Simulation summary

VReCoPt (P2/m); hybrid DFT (HSE06); mean density of states in a window of roughly ±0.4 eV centred on E<sub>F</sub>: 0.492 states/eV per atom
ordered ZnSe<sub>0.5</sub>Te<sub>0.5</sub> (Cm), (010)-oriented surface, 6.2 Å film; DFT (LDA); calculated bandgap energy: 1.81 eV; vs measured: bulk ZnSe0.5Te0.5 (alloy, F-43m): band gap = 2.3 eV